{"compound": "tetragonal Au₃Ag", "space_group": "No. 139", "system": "(100) slab, slab thickness = 4.1 Å", "method": "r²SCAN", "surface energy [J/m²]": 1.09}